Computed values

[r2SCAN meta-GGA] ordered Ba0.25Sr0.75NiSi (I4mm), at p = 1 GPa: lowest Γ-point phonon frequency excluding acoustic modes (imaginary reported as negative) = 77.30 1/cm